orthorhombic ordered PbZr₀.₂Ti₀.₈O₃ [Cmm2] / r2SCAN / formation energy per atom -2.6 eV/atom
hexagonal Cs₃In₂Br₉ [P6₃/mmc] / r2SCAN+rVV10 / F_vib(50 K) 14 meV atom⁻¹ / F_vib(100 K) 4 meV atom⁻¹ / F_vib(200 K) -31 meV atom⁻¹ / F_vib(298 K) -78 meV atom⁻¹ / F_vib(600 K) -266 meV atom⁻¹ / F_vib(1000 K) -575 meV atom⁻¹
cubic Ag₄(SO₄)Te [P2₁3] / r2SCAN / average linear coefficient of thermal expansion (CTE) at 1000 K 16.7 ×10⁻⁶ K⁻¹
orthorhombic manganese(II) niobate [Pbcn], absolute temperature 600 K / r2SCAN+U / a-axis lattice thermal conductivity 2.5 W m⁻¹ K⁻¹ / lattice thermal conductivity along the b axis 2.5 W m⁻¹ K⁻¹ / c-axis lattice thermal conductivity 3.9 W m⁻¹ K⁻¹
chalcopyrite BeSnAs₂, n-type carriers / HSE06+SOC / thermopower at 600 K for a doping level of 1e+18 cm⁻³ -555 μV K⁻¹ / thermopower at 600 K for a doping level of 1e+19 cm⁻³ -359 μV K⁻¹ / thermopower at 600 K for a doping level of 1e+20 cm⁻³ -188 μV K⁻¹ / thermopower at 600 K for a doping level of 1e+21 cm⁻³ -98 μV K⁻¹
CuP2 [P21/c], at 600 K / r2SCAN / phonon thermal conductivity in the a direction inside one 100 nm grain 1.2 W m⁻¹ K⁻¹ / intragrain lattice thermal conductivity along b for a grain size of 100 nm 1.0 W m⁻¹ K⁻¹ / κ_L ∥ c (within one 100 nm grain) 1.2 W m⁻¹ K⁻¹
Sr3ScRhO6 [R-3c], at 600 K / r2SCAN / upper cut-off frequency enclosing 50% of the integrated spectral thermal conductivity κ(ω) 87 1/cm / upper cut-off frequency enclosing 90% of the integrated spectral thermal conductivity κ(ω) 286 1/cm
tetragonal Zr₂Pd₂InSb [I4̄2d] / r2SCAN (remark: signs depend on the cell's orientation) / piezoelectric modulus d14 -1.5 pC/N / piezoelectric modulus d36 -1.4 pC/N